underdense amorphous InGaZnO<sub>4</sub> of density 4.75 g/cm³, In atom (neighbours O at 2.05, 2.10, 2.13, 2.13 and 2.25 Å; nearest metal Ga at 2.86 Å; 2.65 Å from the defect) at interstitial H (charge +1; as a hydroxyl; nearest metals In at 2.5 Å, In at 2.6 Å, In at 2.7 Å, Zn at 2.9 Å and Ga at 3.2 Å) by r²SCAN (remark: not checked against measurements; a learned potential made the glass; without the cell's charged background, about 0.2 eV higher per unit of positive charge; with the core hole its sign may differ) -> In 1s binding energy shift in the initial-state approximation, relative to the In mean in the pristine film 0.68 eV, change in the atom's initial-state In 1s binding energy on introducing the defect 0.64 eV